Relaxed structures from a DFT study of these cases:
- the reaction O-H* + Ru(EtCp)2 → O-Ru(EtCp)* + EtCpH (Ru(EtCp)2 = bis(ethylcyclopentadienyl)ruthenium) at a full inhibitor layer of aniline (bound by aniline + OH* → C6H6N* + H2O; 2.3 per nm²), less one molecule per cell, on hydroxylated monoclinic ZrO2(-111), with 4.5 bridging OH per nm²
- bis(ethylcyclopentadienyl)ruthenium adsorbed on a full inhibitor layer of aniline (bound by aniline + OH* → C6H6N* + H2O; 2.3 per nm²), less one molecule per cell, on hydroxylated monoclinic ZrO2(-111), with 4.5 bridging OH per nm²
- the reaction [C6H5N]H* + Ru(EtCp)2 → [C6H5N]Ru(EtCp)* + EtCpH (Ru(EtCp)2 = bis(ethylcyclopentadienyl)ruthenium) at a full inhibitor layer of aniline (bound by aniline + OH* → C6H6N* + H2O; 2.3 per nm²), less one molecule per cell, on hydroxylated monoclinic ZrO2(-111), with 4.5 bridging OH per nm²
- the reaction [C6H6N]* + Ru(EtCp)2 → EtCp* + [C6H6N]Ru(EtCp)* (Ru(EtCp)2 = bis(ethylcyclopentadienyl)ruthenium) at a full inhibitor layer of aniline (bound by aniline + OH* → C6H6N* + H2O; 2.3 per nm²) on hydroxylated monoclinic ZrO2(-111), with 4.5 bridging OH per nm²
- the reaction O-H* + Ru(EtCp)2 → O-Ru(EtCp)* + EtCpH (Ru(EtCp)2 = bis(ethylcyclopentadienyl)ruthenium) at a full inhibitor layer of aniline (bound by aniline + OH* → C6H6N* + H2O; 2.3 per nm²) on hydroxylated monoclinic ZrO2(-111), with 4.5 bridging OH per nm²
- bis(ethylcyclopentadienyl)ruthenium adsorbed on a full inhibitor layer of aniline (bound by aniline + OH* → C6H6N* + H2O; 2.3 per nm²) on hydroxylated monoclinic ZrO2(-111), with 4.5 bridging OH per nm²

They can include metastable forms and reference structures, such as a clean host or a free molecule. Learned potentials proposed many of the starting structures, and made any amorphous part.

A slab (C12H22N2O76Zr36), relaxed in r2SCAN+rVV10 with the first 45 atoms held:
148
Lattice="11.9703 0 0 -4.9808 11.1149 0 0 0 27.5" pbc="T T F"
H 0.136 2.003 6.001
H 6.455 5.707 6.001
H 0.808 9.414 6
H 7.439 2.711 6.131
H 1.79 6.416 6.131
H -3.862 10.115 6.135
O -0.314 2.757 6.399
O 6.005 6.461 6.4
O 0.357 10.167 6.4
O 7.946 3.331 6.665
O 2.297 7.037 6.664
O -3.355 10.739 6.665
O 10.665 0.424 7.316
O 5.014 4.129 7.315
O -0.636 7.834 7.316
O 4.149 0.677 7.63
O 8.146 0.699 7.563
Zr 9.684 2.355 7.648
O -1.501 4.382 7.631
O 2.496 4.404 7.561
Zr 4.033 6.059 7.648
O -3.155 8.109 7.562
O 4.819 8.087 7.63
Zr -1.617 9.764 7.647
Zr 3.741 2.632 8.046
Zr -1.91 6.337 8.046
Zr 4.411 10.042 8.046
Zr 6.226 0.108 8.101
Zr 0.575 3.813 8.1
Zr 6.894 7.518 8.101
O 1.751 2.014 8.175
O 8.07 5.719 8.178
O 2.42 9.424 8.178
Zr 0.501 0.4 8.405
Zr 6.821 4.106 8.405
Zr 1.17 7.811 8.405
O 5.89 2.14 8.743
O 0.24 5.845 8.743
O 6.559 9.55 8.743
O -0.659 2.231 9.026
O 5.661 5.936 9.027
O 0.01 9.641 9.027
O 8.57 3.07 9.241
O 2.919 6.775 9.241
O -2.731 10.48 9.241
O 3.798 3.036 9.981
O -1.861 6.711 9.99
O 4.471 10.422 9.995
O 6.68 0.176 10.314
O 1.026 3.892 10.301
O 7.356 7.602 10.319
O 0.246 0.31 10.543
O 6.566 4.025 10.536
O 0.916 7.733 10.545
Zr 5.548 2.036 10.861
Zr -0.096 5.737 10.853
Zr 6.225 9.44 10.861
O 4.245 0.47 11.028
O 4.915 7.881 11.031
Zr -0.263 2.328 11.126
O -1.402 4.162 11.057
Zr 6.056 6.034 11.132
Zr 0.396 9.747 11.176
Zr 8.617 3.53 11.268
Zr 2.962 7.261 11.273
Zr -2.676 10.962 11.254
O 9.752 1.719 11.422
O 4.111 5.456 11.441
O -1.565 9.141 11.403
Zr 8.421 0.157 11.588
Zr 2.787 3.881 11.581
Zr -2.863 7.566 11.601
O 1.8 1.886 11.871
O 8.114 5.551 11.896
O 2.462 9.28 11.91
O 7.297 1.981 12.059
O 1.656 5.698 12.063
O -3.998 9.401 12.124
O 4.54 2.951 12.441
O -1.11 6.621 12.446
O 5.223 10.316 12.476
O -0.204 2.772 13.15
O 6.155 6.594 13.145
O 0.447 10.211 13.19
O -2.329 11.079 13.392
O 8.948 3.599 13.465
O 3.306 7.356 13.468
O 8.126 0.065 13.709
O 2.483 3.785 13.707
O -3.205 7.432 13.713
Zr 1.55 1.767 14.017
Zr 7.882 5.456 14.038
Zr 2.166 9.194 14.06
O 0.248 0.214 14.313
O 6.557 3.91 14.268
O 0.92 7.58 14.305
Zr -3.529 9.507 14.329
Zr 7.672 2.048 14.375
Zr 4.554 3.304 14.427
Zr 2.076 5.779 14.374
Zr -1.082 6.966 14.419
Zr 5.24 10.72 14.424
O 5.693 1.477 14.549
O 0.116 5.131 14.579
Zr 5.095 7.305 14.644
Zr -1.246 3.535 14.657
O -1.484 8.939 14.739
O 6.491 8.954 14.786
Zr -0.689 10.984 14.775
O 9.776 1.611 15.007
O 4.145 5.393 14.977
O 3.284 1.785 15.126
O 3.993 9.136 15.144
O -2.339 5.365 15.155
O 0.44 2.633 15.742
O 6.775 6.376 15.707
O 1.055 10.072 15.721
O -2.627 10.555 16.028
H 0.981 3.259 16.24
H 1.93 0.197 16.449
N 7.581 2.302 16.525
H 5.748 4.231 16.502
H 6.756 5.87 16.523
N 2.06 6.165 16.535
H 1.001 9.539 16.528
H -0.576 5.847 16.692
H 8.264 1.68 16.949
H 3.002 6.246 16.903
C 5.476 3.369 17.101
C -0.209 6.736 17.189
C 6.419 2.328 17.261
C 1.189 6.93 17.274
H 3.561 4.182 17.625
C 4.259 3.365 17.782
H -2.169 7.385 17.751
C -1.104 7.569 17.852
C 1.63 7.963 18.129
C 6.079 1.306 18.169
H 2.698 8.129 18.241
H 6.779 0.488 18.309
C 3.935 2.33 18.646
C -0.648 8.612 18.648
C 4.867 1.31 18.839
C 0.727 8.774 18.803
H -1.346 9.269 19.15
H 2.988 2.32 19.17
H 4.639 0.499 19.521
H 1.108 9.555 19.452

A slab (C12H22N2O76Zr36), relaxed in r2SCAN+rVV10 with the first 45 atoms held:
148
Lattice="11.9703 0 0 -4.9808 11.1149 0 0 0 27.5" pbc="T T F"
H 0.136 2.003 6.001
H 6.455 5.707 6.001
H 0.808 9.414 6
H 7.439 2.711 6.131
H 1.79 6.416 6.131
H -3.862 10.115 6.135
O -0.314 2.757 6.399
O 6.005 6.461 6.4
O 0.357 10.167 6.4
O 7.946 3.331 6.665
O 2.297 7.037 6.664
O -3.355 10.739 6.665
O 10.665 0.424 7.316
O 5.014 4.129 7.315
O -0.636 7.834 7.316
O 4.149 0.677 7.63
O 8.146 0.699 7.563
Zr 9.684 2.355 7.648
O -1.501 4.382 7.631
O 2.496 4.404 7.561
Zr 4.033 6.059 7.648
O -3.155 8.109 7.562
O 4.819 8.087 7.63
Zr -1.617 9.764 7.647
Zr 3.741 2.632 8.046
Zr -1.91 6.337 8.046
Zr 4.411 10.042 8.046
Zr 6.226 0.108 8.101
Zr 0.575 3.813 8.1
Zr 6.894 7.518 8.101
O 1.751 2.014 8.175
O 8.07 5.719 8.178
O 2.42 9.424 8.178
Zr 0.501 0.4 8.405
Zr 6.821 4.106 8.405
Zr 1.17 7.811 8.405
O 5.89 2.14 8.743
O 0.24 5.845 8.743
O 6.559 9.55 8.743
O -0.659 2.231 9.026
O 5.661 5.936 9.027
O 0.01 9.641 9.027
O 8.57 3.07 9.241
O 2.919 6.775 9.241
O -2.731 10.48 9.241
O 3.797 3.034 9.982
O -1.861 6.713 9.989
O 4.472 10.422 9.996
O 6.68 0.176 10.315
O 1.026 3.89 10.3
O 7.357 7.602 10.321
O 0.248 0.311 10.543
O 6.566 4.025 10.535
O 0.916 7.732 10.546
Zr 5.547 2.037 10.864
Zr -0.095 5.735 10.853
Zr 6.226 9.44 10.859
O 4.245 0.47 11.032
O 4.917 7.882 11.036
Zr -0.262 2.329 11.123
O -1.405 4.163 11.052
Zr 6.056 6.033 11.133
Zr 0.397 9.745 11.176
Zr 8.616 3.529 11.267
Zr 2.961 7.259 11.274
Zr -2.676 10.962 11.255
O 9.753 1.72 11.422
O 4.112 5.456 11.438
O -1.566 9.142 11.406
Zr 8.421 0.159 11.588
Zr 2.788 3.882 11.584
Zr -2.864 7.566 11.601
O 1.8 1.885 11.874
O 8.112 5.549 11.899
O 2.467 9.28 11.908
O 7.297 1.981 12.061
O 1.658 5.694 12.061
O -4 9.404 12.129
O 4.541 2.954 12.443
O -1.12 6.611 12.442
O 5.234 10.328 12.474
O -0.195 2.785 13.141
O 6.152 6.585 13.149
O 0.452 10.21 13.185
O -2.347 11.082 13.397
O 8.948 3.592 13.471
O 3.308 7.353 13.467
O 8.13 0.065 13.708
O 2.482 3.782 13.712
O -3.211 7.433 13.711
Zr 1.553 1.781 14.019
Zr 7.879 5.457 14.041
Zr 2.166 9.187 14.058
O 6.56 3.906 14.278
O 0.911 7.576 14.264
Zr -3.525 9.508 14.334
O 0.258 0.215 14.39
Zr 7.671 2.044 14.382
Zr 4.553 3.303 14.435
Zr 2.075 5.781 14.389
Zr -1.084 6.967 14.412
Zr 5.237 10.712 14.422
O 5.696 1.471 14.541
Zr -1.247 3.551 14.645
O 0.122 5.124 14.577
Zr 5.091 7.3 14.646
O -1.483 8.938 14.716
O 6.49 8.948 14.779
Zr -0.682 10.982 14.771
O 9.776 1.604 15.035
O 4.146 5.387 14.974
O 3.288 1.772 15.118
O 3.995 9.14 15.141
O -2.341 5.375 15.156
O 0.38 2.621 15.745
O 6.774 6.377 15.711
O 1.056 10.059 15.716
O -2.574 10.537 16.048
H 0.045 1.858 16.229
H 2.036 0.197 16.484
N 7.55 2.286 16.539
H 5.747 4.242 16.511
H 6.754 5.866 16.525
N 2.119 6.328 16.505
H 1.011 9.542 16.533
H -0.487 5.903 16.644
H 3.05 6.381 16.902
H 8.21 1.642 16.965
C 5.446 3.372 17.084
C 6.37 2.313 17.245
C -0.166 6.799 17.163
C 1.223 7.039 17.265
H 3.521 4.196 17.558
C 4.207 3.371 17.725
H -2.151 7.346 17.745
C -1.094 7.567 17.856
C 5.987 1.275 18.117
C 1.624 8.049 18.166
H 6.668 0.442 18.26
H 2.685 8.246 18.294
C 3.844 2.321 18.554
C -0.679 8.591 18.698
C 4.755 1.283 18.751
C 0.689 8.797 18.868
H 2.879 2.313 19.044
H -1.403 9.196 19.228
H 4.493 0.458 19.403
H 1.036 9.563 19.553

A slab (C26H40N2O76RuZr36), relaxed in r2SCAN+rVV10 with the first 45 atoms held:
181
Lattice="11.9703 0 0 -4.9808 11.1149 0 0 0 30" pbc="T T F"
H 0.136 2.003 6.001
H 6.455 5.707 6.001
H 0.808 9.414 6
H 7.439 2.711 6.131
H 1.79 6.416 6.131
H -3.862 10.115 6.135
O -0.314 2.757 6.399
O 6.005 6.461 6.4
O 0.357 10.167 6.4
O 7.946 3.331 6.665
O 2.297 7.037 6.664
O -3.355 10.739 6.665
O 10.665 0.424 7.316
O 5.014 4.129 7.315
O -0.636 7.834 7.316
O 4.149 0.677 7.63
O 8.146 0.699 7.563
Zr 9.684 2.355 7.648
O -1.501 4.382 7.631
O 2.496 4.404 7.561
Zr 4.033 6.059 7.648
O -3.155 8.109 7.562
O 4.819 8.087 7.63
Zr -1.617 9.764 7.648
Zr 3.741 2.632 8.046
Zr -1.91 6.337 8.046
Zr 4.411 10.042 8.046
Zr 6.226 0.108 8.101
Zr 0.575 3.813 8.1
Zr 6.894 7.518 8.101
O 1.751 2.014 8.175
O 8.07 5.719 8.178
O 2.42 9.424 8.178
Zr 0.501 0.4 8.405
Zr 6.821 4.106 8.405
Zr 1.17 7.811 8.405
O 5.89 2.14 8.743
O 0.24 5.845 8.743
O 6.559 9.55 8.743
O -0.659 2.231 9.026
O 5.661 5.936 9.027
O 0.01 9.641 9.027
O 8.57 3.07 9.241
O 2.919 6.775 9.241
O -2.731 10.48 9.241
O 3.801 3.038 9.978
O -1.856 6.723 9.985
O 4.47 10.431 9.994
O 6.684 0.181 10.315
O 1.025 3.893 10.295
O 7.355 7.601 10.316
O 0.243 0.313 10.544
O 6.567 4.023 10.538
O 0.915 7.735 10.544
Zr 5.558 2.031 10.847
Zr -0.094 5.737 10.848
Zr 6.22 9.441 10.858
O 4.244 0.473 11.009
O -1.406 4.163 11.033
O 4.912 7.876 11.017
Zr -0.265 2.329 11.132
Zr 6.054 6.032 11.132
Zr 0.391 9.749 11.176
Zr 8.621 3.538 11.277
Zr 2.962 7.261 11.274
Zr -2.679 10.983 11.263
O 9.756 1.721 11.447
O -1.562 9.148 11.423
O 4.112 5.449 11.452
Zr 8.419 0.158 11.595
Zr 2.769 3.877 11.569
Zr -2.865 7.567 11.585
O 1.784 1.897 11.879
O 8.117 5.555 11.894
O 2.456 9.28 11.911
O 7.294 1.987 12.079
O 1.653 5.7 12.059
O -3.992 9.402 12.11
O 4.533 2.924 12.425
O -1.117 6.606 12.437
O 5.194 10.287 12.468
O -0.182 2.854 13.146
O 6.166 6.611 13.136
O 0.459 10.257 13.188
O -2.309 11.107 13.395
O 8.96 3.619 13.475
O 3.32 7.355 13.465
O 8.111 0.068 13.715
O 2.493 3.806 13.69
O -3.197 7.442 13.698
Zr 7.904 5.471 14.048
Zr 1.514 1.813 14.075
Zr 2.178 9.2 14.06
O 0.245 0.193 14.181
O 6.549 3.935 14.249
O 0.916 7.596 14.249
Zr -3.52 9.511 14.287
Zr 7.677 2.082 14.377
Zr 4.554 3.322 14.364
Zr 2.085 5.794 14.377
Zr -1.073 6.977 14.396
Zr 5.228 10.72 14.416
O 0.144 5.165 14.633
Zr 5.116 7.311 14.642
O 5.712 1.519 14.658
Zr -1.207 3.536 14.695
O -1.477 8.95 14.74
O 6.511 8.958 14.792
Zr -0.684 10.998 14.763
O 9.761 1.592 14.961
O 4.164 5.376 14.986
O 3.297 1.829 15.145
O 4.005 9.136 15.142
O -2.313 5.397 15.162
O 0.365 2.539 15.716
O 6.793 6.402 15.706
O 1.054 10.062 15.726
O -2.618 10.575 16.009
H 11.794 0.156 16.217
H 5.654 4.237 16.443
H 1.962 0.211 16.472
N 7.83 2.636 16.487
H 6.693 5.804 16.461
N 2.17 6.39 16.492
H 0.988 9.488 16.502
H -0.438 5.994 16.656
H 8.59 2.06 16.825
H 3.115 6.445 16.856
H 4.446 1.366 17.229
C -0.091 6.84 17.241
C 11.607 0.127 17.282
C 1.302 7.086 17.292
C 6.051 4.021 17.426
H 10.08 1.691 17.507
C 7.196 3.208 17.556
H 3.198 3.378 17.609
H 6.573 9.124 17.557
Ru 0.604 2.102 17.693
C 10.676 0.913 17.963
H -2.04 7.285 17.995
C -0.982 7.522 18.061
C 6.895 10.017 18.114
H 5.258 0.132 18.201
C 4.609 1.006 18.248
C 1.74 8.056 18.223
C 2.433 3.103 18.318
H 2.8 8.287 18.276
H -4.017 9.84 18.338
H 1.133 4.902 18.352
H 4.547 5.21 18.374
C 5.425 4.589 18.53
H -2.134 10.909 18.453
C 1.344 3.904 18.701
H 5.139 1.795 18.783
C 3.294 0.67 18.93
C 7.669 3.017 18.877
C 2.31 1.802 18.953
H 8.551 2.405 19.025
C -0.528 8.468 18.971
C 0.842 8.718 19.047
C 10.359 0.274 19.231
C 6.067 10.232 19.348
H 6.706 7.5 19.458
C 0.501 3.105 19.56
H 4.959 7.686 19.628
H -1.22 8.989 19.619
C 1.134 1.844 19.76
C 5.889 4.357 19.817
H 1.217 9.452 19.753
H 3.485 0.383 19.972
H 9.691 0.68 19.98
H -0.429 3.43 20.005
C 7.026 3.563 19.972
C 5.917 7.842 20.131
H 0.763 1.03 20.364
C 6.099 9.31 20.516
H 5.384 4.779 20.675
H 7.416 3.369 20.965
H 5.943 7.204 21.014
H 7.068 9.415 21.024
H 5.338 9.614 21.24

A slab (C19H30N2O76RuZr36), relaxed in r2SCAN+rVV10 with the first 45 atoms held:
164
Lattice="11.9703 0 0 -4.9808 11.1149 0 0 0 30" pbc="T T F"
H 0.136 2.003 6.001
H 6.455 5.707 6.001
H 0.808 9.414 6
H 7.439 2.711 6.131
H 1.79 6.416 6.131
H -3.862 10.115 6.135
O -0.314 2.757 6.399
O 6.005 6.461 6.4
O 0.357 10.167 6.4
O 7.946 3.331 6.665
O 2.297 7.037 6.664
O -3.355 10.739 6.665
O 10.665 0.424 7.316
O 5.014 4.129 7.315
O -0.636 7.834 7.316
O 4.149 0.677 7.63
O 8.146 0.699 7.563
Zr 9.684 2.355 7.648
O -1.501 4.382 7.631
O 2.496 4.404 7.561
Zr 4.033 6.059 7.648
O -3.155 8.109 7.562
O 4.819 8.087 7.63
Zr -1.617 9.764 7.648
Zr 3.741 2.632 8.046
Zr -1.91 6.337 8.046
Zr 4.411 10.042 8.046
Zr 6.226 0.108 8.101
Zr 0.575 3.813 8.1
Zr 6.894 7.518 8.101
O 1.751 2.014 8.175
O 8.07 5.719 8.178
O 2.42 9.424 8.178
Zr 0.501 0.4 8.405
Zr 6.821 4.106 8.405
Zr 1.17 7.811 8.405
O 5.89 2.14 8.743
O 0.24 5.845 8.743
O 6.559 9.55 8.743
O -0.659 2.231 9.026
O 5.661 5.936 9.027
O 0.01 9.641 9.027
O 8.57 3.07 9.241
O 2.919 6.775 9.241
O -2.731 10.48 9.241
O 3.807 3.034 9.981
O -1.86 6.724 9.985
O 4.465 10.421 9.997
O 6.684 0.179 10.319
O 1.023 3.893 10.29
O 7.357 7.605 10.321
O 0.241 0.304 10.54
O 6.568 4.019 10.542
O 0.917 7.739 10.543
Zr -0.098 5.737 10.846
Zr 5.559 2.031 10.859
Zr 6.221 9.442 10.859
O 4.248 0.47 11.018
O -1.409 4.166 11.043
O 4.914 7.878 11.022
Zr -0.267 2.324 11.11
Zr 6.059 6.031 11.131
Zr 0.393 9.749 11.182
Zr 8.618 3.527 11.283
Zr 2.964 7.26 11.272
Zr -2.674 10.975 11.261
O 9.746 1.714 11.421
O 4.116 5.447 11.445
O -1.562 9.151 11.423
Zr 8.417 0.158 11.604
Zr 2.779 3.879 11.562
Zr -2.866 7.568 11.598
O 1.788 1.89 11.848
O 8.123 5.547 11.902
O 2.453 9.278 11.922
O 1.656 5.7 12.043
O 7.286 1.976 12.092
O -3.986 9.411 12.124
O -1.108 6.635 12.429
O 4.537 2.917 12.452
O 5.204 10.301 12.473
O -0.213 2.794 13.112
O 6.166 6.602 13.126
O 0.454 10.243 13.208
O 2.694 0.023 13.422
O 8.937 3.583 13.483
O 3.309 7.345 13.465
O 8.107 0.066 13.732
O 2.497 3.793 13.671
O -3.201 7.43 13.712
Zr 1.492 1.812 14.022
Zr 7.895 5.453 14.053
Zr 2.18 9.188 14.069
O 0.254 0.187 14.251
O 6.541 3.904 14.295
O 0.927 7.585 14.323
Zr -3.526 9.507 14.319
Zr 7.673 2.061 14.419
Zr 4.548 3.338 14.402
Zr 2.08 5.779 14.367
Zr -1.076 6.953 14.396
Zr 5.245 10.709 14.42
O 0.123 5.154 14.516
Zr 5.12 7.302 14.64
O 5.66 1.506 14.71
Zr -1.194 3.521 14.679
O -1.464 8.937 14.728
O 6.513 8.942 14.799
Zr -0.691 10.956 14.795
O 9.803 1.565 14.977
O 4.169 5.368 14.961
O -2.311 5.37 15.148
O 4.005 9.125 15.138
O 3.196 1.899 15.322
O 0.471 2.668 15.62
O 6.76 6.357 15.684
O 1.036 10.015 15.758
O -2.626 10.511 16.028
H 6.538 5.688 16.352
H 1.932 0.154 16.475
N 7.95 2.68 16.492
N 2.129 6.16 16.51
H 0.911 9.369 16.467
H -0.485 5.798 16.606
H 8.866 2.363 16.791
H 5.374 3.325 16.878
H 3.074 6.173 16.878
Ru 1.896 2.428 17.062
C -0.135 6.585 17.261
H 5.124 1.109 17.368
C 7.451 3.593 17.389
C 6.082 3.921 17.447
C 1.258 6.798 17.358
H -2.093 7.014 17.999
C -1.033 7.222 18.109
H 9.362 4.061 18.266
C 8.299 4.285 18.282
C 5.609 4.921 18.293
H 4.55 5.159 18.284
H -1.606 10.588 18.25
C 5.124 0.733 18.395
C 1.696 7.681 18.368
H 0.83 11.002 18.432
H 2.76 7.874 18.47
H 0.784 0.29 18.566
C 1.287 1.242 18.67
H -0.405 2.724 18.705
C 3.729 0.321 18.842
C 2.718 1.417 18.779
C 0.655 2.527 18.761
C 2.959 2.813 18.891
C 1.693 3.5 18.86
H 1.549 4.571 18.882
H 5.533 1.527 19.022
H 3.929 3.269 18.996
C 7.819 5.257 19.141
C 6.468 5.603 19.144
C -0.58 8.084 19.099
C 0.793 8.297 19.223
H 8.51 5.764 19.805
H 6.095 6.379 19.8
H -1.275 8.57 19.77
H -1.209 11.082 19.881
H 1.166 8.958 19.997
